DFT results

- Ba3CdO12Sn4 (space group Pmm2, #25): GGA-PBE me* 0.24 m₀
- RbH (rubidium hydride) (space group Fm-3m, #225), at the lattice parameters of CsH: PET-OMAD-S (machine-learned potential) polycrystalline shear modulus in the Voigt-Reuss-Hill approximation 6.80 GPa, VRH Young's modulus 14.85 GPa, C11 13.34 GPa, C12 2.41 GPa, C44 7.87 GPa, Poisson's ratio (Voigt–Reuss–Hill average) 0.091